DFT results

Cu2ScIn5P4S4 [I-42m]
functional: r2SCAN
calculated energy gap: 0.68 eV

Pb3Zn3S2Se4 [Cm]
functional: r2SCANh
calculated energy gap: 1.66 eV